Task: estimate the HSEsol result for orthorhombic Nb2TaVO8 (Cmm2) (remark: not the ground state).
Answer: net magnetic moment μ 0.3 μ_B/atom

Q: What does LDA give for Sb2RuCoO6 (P4mm)?
A: The net magnetic moment μ is 0.0 μ_B/atom.

Q: What does PBE give for tetragonal La3TiAl2O9 (P4/mmm) (+2% [110] uniaxial strain)?
A: The net magnetic moment μ is 0.1 μ_B/atom.

Task: estimate the revPBE result for cubic Mo2Co (Fm-3m) (remark: not the ground state; doubtful).
Answer: net magnetic moment μ 0.3 μ_B/atom

Task: estimate the optB88-vdW result for trigonal Zr3V3C4 (P3m1) (in the Zr3Ti3C4 lattice).
Answer: net magnetic moment μ 0.2 μ_B/atom

Task: estimate the PBE result for trigonal PtMo2ReS8 (P3m1).
Answer: net magnetic moment μ 0.0 μ_B/atom

Q: What does HSE03 give for trigonal WVS3Se (P3m1) ((0001) biaxial strain, ε = +1.6%)?
A: The net magnetic moment μ is 0.2 μ_B/atom.

Q: What does BLYP give for eta-Fe2C (+3% biaxial strain parallel to (100), zero out-of-plane strain)?
A: The net magnetic moment μ is 1.1 μ_B/atom.
Experimentally, unstrained Fe2C (ε) has a saturation moment per atom of 1.15 μB.

Task: estimate the PBEsol result for tetragonal ZnCr2O4 (I4_1/amd).
Answer: net magnetic moment μ 0.0 μ_B/atom

Q: What does PBE give for L21 Rh2MnSn?
A: The net magnetic moment μ is 1.2 μ_B/atom.
In the lab, it shows a saturation moment per atom of 0.775 μB (Heusler, 5 K).

Task: estimate the PBE result for tetragonal Pd3Ni3Mn2N2 (P4mm).
Answer: net magnetic moment μ 1.0 μ_B/atom

Q: What does r²SCAN+rVV10 give for rhombohedral Mn2FeTe3 (R-3c)?
A: The net magnetic moment μ is 1.6 μ_B/atom.

Q: What does LDA give for hexagonal Laves phase TiFe2 ((0001) biaxial strain, ε = -2.4%) (remark: doubtful)?
A: The net magnetic moment μ is 0.1 μ_B/atom.

Q: What does PBEsol give for orthorhombic Nd2NiO4 (Fmmm) (under 10 GPa)?
A: The net magnetic moment μ is 0.0 μ_B/atom.

Q: What does r2SCAN give for orthorhombic CoPtB (Fmmm)?
A: The net magnetic moment μ is 0.5 μ_B/atom.

Q: What does PBEsol give for orthorhombic Mn2CoNi (Pmmm) ((001) biaxial strain, ε = +2%)?
A: The net magnetic moment μ is 0.0 μ_B/atom.